DFT results

Compound; Space group; Functional; Result
TaLi2O3; C2/m, No. 12; GGA-PBEsol; "Hill shear modulus 70.13 GPa; VRH Young's modulus 175.2 GPa; Poisson's ratio (Voigt–Reuss–Hill average) 0.249; vL (polycrystal) 5.438 km s⁻¹; transverse elastic wave velocity in the polycrystal 3.145 km s⁻¹"
Cd2K2SSe2; C2/m, No. 12; SevenNet-l3i5 (machine-learned potential); "Hill shear modulus 8.19 GPa; VRH Young's modulus 21.34 GPa; highest Gamma-point phonon wavenumber of the calculated cell 296.0 cm^-1; Poisson's ratio (Voigt–Reuss–Hill average) 0.303; vL (polycrystal) 2.788 km s⁻¹; transverse elastic wave velocity in the polycrystal 1.483 km s⁻¹"
MoWSe3Te; P-3m1, No. 164; rev-vdW-DF2; "Hill shear modulus 35.09 GPa; VRH Young's modulus 84.54 GPa; c11 169.8 GPa; c12 35.62 GPa"
Hf3Ni2Si4; C2/m; SevenNet-l3i5 (machine-learned potential); "Hill shear modulus 62.47 GPa; VRH Young's modulus 167.0 GPa; Poisson's ratio (Voigt–Reuss–Hill average) 0.337; vL (polycrystal) 5.230 km s⁻¹; transverse elastic wave velocity in the polycrystal 2.594 km s⁻¹; elastic Debye temperature θD 349.9 K"
Al4FeV3Mn8; Pm-3m, No. 221; PET-OMat-S (machine-learned potential); "Hill shear modulus 96.84 GPa; VRH Young's modulus 237.4 GPa; highest Gamma-point phonon wavenumber of the calculated cell 387.1 cm^-1; energy relative to the composition-weighted average of Mn2FeAl and Mn2VAl in their Fm-3m forms 0.117 meV/atom; Poisson's ratio (Voigt–Reuss–Hill average) 0.226; vL (polycrystal) 6.529 km s⁻¹"
V3MnRe2Co3Pt3; P-1; MACE-MPA-0 (machine-learned potential); "Hill shear modulus 125.9 GPa; VRH Young's modulus 318.5 GPa; highest Gamma-point phonon wavenumber of the calculated cell 249.1 cm^-1; energy relative to the composition-weighted average of VMnCoPt and VReCoPt in their Pmmm forms -3.005 meV/atom; Poisson's ratio (Voigt–Reuss–Hill average) 0.265; vL (polycrystal) 5.306 km s⁻¹"
ZrGd2O5; Cmcm, No. 63; SevenNet-l3i5 (machine-learned potential); "Hill shear modulus 42.19 GPa; VRH Young's modulus 114.5 GPa; Poisson's ratio (Voigt–Reuss–Hill average) 0.357; vL (polycrystal) 5.586 km s⁻¹; transverse elastic wave velocity in the polycrystal 2.631 km s⁻¹; elastic Debye temperature θD 346.0 K"
NiPtFe4; Pmmm, No. 47; GGA-PBEsol; "Hill shear modulus 61.23 GPa; VRH Young's modulus 167.1 GPa; largest single-site spin moment (m_max) 2.686 Bohr magnetons; Poisson's ratio (Voigt–Reuss–Hill average) 0.365; vL (polycrystal) 5.104 km s⁻¹; transverse elastic wave velocity in the polycrystal 2.356 km s⁻¹"